Computed values

With a mean-field microkinetic model on r2SCAN+rVV10//rev-vdW-DF2 (worse than guessing on published processes), we obtain for ruthenium deposition on the (0001) face of ruthenium by thermal ALD with successive exposures to Ru(2,4-dimethylpentadienyl)(EtCp) and O2 (doses: 10 Pa for 2 s then 100 Pa for 10 s, with 5 s purges, dmpd: 2,4-dimethylpentadienyl) (remark: this model missed its lab check; the model has no sink for the precursor's carbon, so any that stays limits growth; no sign that the precursor is stable) a T_max of the ALD window (temperature scan from 50 to 400 °C) of 400 °C.
Calculations on thermal ALD of Rh on the Rh(211) surface from alternating pulses of [RhCl(CO)2]2 and H2 (doses: 10 Pa for 2 s then 100 Pa for 10 s, with 5 s purges) with a mean-field microkinetic model on RPBE//rev-vdW-DF2 (worse than guessing on published processes) (remark: this model missed its lab check; every site acts as a step edge in the model; the model has no sink for the precursor's carbon, so any that stays limits growth; no sign that the precursor is stable) yield a T_max of the ALD window (temperature scan from 50 to 400 °C) of 175 °C.
With a mean-field microkinetic model on r2SCAN+rVV10//rev-vdW-DF2 (worse than guessing on published processes), we obtain for thermal ALD of Ir on Ir(111) from IrH(CO)4, then NH3 (doses: 10 Pa for 2 s then 100 Pa for 10 s, with 5 s purges) (remark: this model missed its lab check; the model has no sink for the precursor's carbon, so any that stays limits growth; no sign that the precursor is stable) a T_max of the ALD window (temperature scan from 50 to 400 °C) of 100 °C.
With a mean-field microkinetic model on rev-vdW-DF2 (worse than guessing on published processes), we obtain for thermal ALD of Mo on Mo(110) from Mo(CH2CHCHCH2)3, then O2, then NH3 (doses: 10 Pa for 2 s then 100 Pa for 10 s then 100 Pa for 10 s, with 5 s purges) (remark: this model missed its lab check; depends on steps whose barriers are unknown; the precursor already loosens a ligand as it lands; the model has no sink for the precursor's carbon, so any that stays limits growth; no sign that the precursor is stable; saturation is unsure, as dense layers rebuild the surface; rests on which adsorbates are assumed to crowd each other; the precursor may go on decomposing, so the real window may end far lower; the film may be impure) a T_max of the ALD window (temperature scan from 50 to 400 °C) of 400 °C.